PbCd2Se3 [C2/c, #15], neutral Se-site vacancy (VSe) (site 2 of 2), 36-atom cell, from the pure elements by HSE06 (remark: doubtful: it includes the strain energy of another functional's geometry) → ΔE_f 2.66 eV
AgBO2 (001) surface [C2/c, #15], 3.8 Å film by r²SCAN+rVV10 (remark: doubtful: it includes the strain energy of another functional's geometry) → surface energy 0.69 J m-2
GaAl2P3 [C2221], (110) surface, 5.2 Å film by HSE06 → calculated band gap 2.39 eV
Pb7S2Se3Te2 [P-1, #2], neutral Te antisite on the Se site (TeSe) (site 2 of 2), 28-atom cell by r²SCAN → average outward relaxation of the first-neighbor shell around the defect 0.091 Å, max. displacement of host atoms 0.106 Å
TaNbMoP3 (010) surface [Amm2, #38], 4.9 Å film by HSE06 (remark: doubtful: it includes the strain energy of another functional's geometry) → surface energy 2.48 J m-2
CaB2S4 [Cc], neutral Ca vacancy, 42-atom cell by r²SCAN → largest atomic spin magnetic moment 0.151 μ_B
Co3PdNi3 (100) surface [I4mm, #107], 3.8 Å film by GGA-PBEsol → calculated band gap 0.00 eV
Pt7Cu [Fm-3m, #225], In atom occupying a Cu lattice site (InCu), 1 in 4 by MACE-MPA-0 (machine-learned potential) → substitution energy -0.89 eV
InGa3Se4 [Cm, #8], isolated sheet, 1 layer by rVV10 → formation energy -0.46 eV atom⁻¹
W3Mo [P4/nmm], (100) surface, 9.4 Å film by WC → workfunction 3.56 eV
Mg2Cd3S4Se [Imm2, #44], Te atom occupying a S lattice site (TeS) (site 2 of 4), 1 in 20 by r²SCAN+rVV10 → substitution energy 0.89 eV
NbVAs2Te2 [C2/c, #15] by PET-OMat-S (machine-learned potential) → VRH shear modulus G 59.24 GPa, isotropic Young's modulus in the Voigt–Reuss–Hill (VRH) scheme 142.6 GPa, highest phonon frequency at q = 0 for the cell used in the calculation 259.1 1/cm, E_mix (ref. NbAsTe and VAsTe, both Immm) 13.68 meV per atom, VRH Poisson's ratio 0.204, polycrystalline longitudinal sound velocity 4.601 km/s